Simulation summary

compound & system & theory & remark & total energy relative to monoclinic [meV per formula unit] \\
\hline
antipolar orthorhombic (Pbca) ZrO2 with Si on 6.25% of the cation sites and Ti on 6.25% of the cation sites & stress-free, one quasi-random Zr28Si2Ti2O64 cell & GGA-PBEsol & not checked against measurements; the monoclinic phase is strongly distorted & 72.4 \\